GGA-PBEsol predicts that Al segregated at the Σ7 (321)[1̄11] symmetric tilt grain boundary in fcc Cu (areal solute density 1/0.96 nm⁻²) (remark: the same calculation in r2SCAN missed its lab check) has a minimum segregation energy over all sites, relative to a substitutional site in bulk Cu (negative if bound) of -0.18 eV.